r²SCAN gives mercury on the indium site in ScInF₄ (C2/c, #15) (substitution level 1/6) a net spin magnetisation per cell of 1 μB and a maximum local spin moment of 0.220 μB.
r²SCAN predicts that P substituting for O (site 1 of 7) in Y3TaO7 (P-1) (1 in 28) has a net spin magnetisation per cell of 1 μB and a maximum local spin moment of 0.487 μB.
PBEsol predicts that hafnium on the tantalum site in Mg₄AlTaO₈ (F-43m, #216) (substitution level 1/4) (remark: doubtful: the moment doesn't fit the electron count, so bands are partly filled on this k-mesh) has a net spin magnetisation per cell of 0.808 μB and a maximum local spin moment of 0.042 μB.
r²SCAN gives gadolinium on the zirconium site in c-Zr₃N₄ (substitution level 1/12) (remark: doubtful) a net spin magnetisation per cell of 6.889 μB and a maximum local spin moment of 6.736 μB.
BEEF-vdW predicts that iridium on the tin site in rutile SnO₂ (substitution level 1/8) has a net spin magnetisation per cell of 1 μB and a maximum local spin moment of 0.644 μB.
PBEsol gives silicon on the sulfur site in zinc blende CdS (F-43m, #216) (substitution level 1/16) a net spin magnetisation per cell of 2 μB and a maximum local spin moment of 0.326 μB.
PBEsol gives chlorine on the oxygen site in cubic antiperovskite Ca₃GeO (Pm-3m, #221) (substitution level 1/8) (remark: doubtful) a net spin magnetisation per cell of 0.117 μB and a maximum local spin moment of 0.002 μB.
r²SCAN gives Gd substituting for La in K3LaF6 (C2/m) (1 in 4) a net spin magnetisation per cell of 7 μB and a maximum local spin moment of 6.905 μB.
r²SCAN predicts that palladium on the indium site in delafossite AgInO₂ (R-3m, #166) (substitution level 1/7) has a net spin magnetisation per cell of 0.926 μB and a maximum local spin moment of 0.583 μB.
mBJ gives manganese on the copper site in delafossite CuInO₂ (substitution level 1/7) (remark: doubtful: the moment doesn't fit the electron count, so bands are partly filled on this k-mesh) a net spin magnetisation per cell of 4.519 μB and a maximum local spin moment of 4.104 μB.
r²SCAN+rVV10 predicts that tungsten on the copper site in CuBC₄N₄ (P-43m, #215) (substitution level 1/4) has a net spin magnetisation per cell of 1 μB and a maximum local spin moment of 0.139 μB.
TASK gives hydrogen on the oxygen site in tetragonal LaVO₄ (12.5% H-doped) a net spin magnetisation per cell of 0.999 μB and a maximum local spin moment of 1.023 μB.